crystal; case; method; remark; d_Cl-Si (new bond, product) [angstrom]; d_P-O (new bond, product) [angstrom]
a-SiO2 with 1.4 free OH/nm²; ligand transfer O* + PCl3 → O-PCl2* + Cl*, which hands Cl to a top Si atom (originally bonded to 4 O), 1.45 nm² surface cell; r²SCAN+rVV10; "one patch of a glass that a learned potential made; the site is in a strained three-membered ring; the surface is metastable, as it has a lower form"; 2.07; 1.62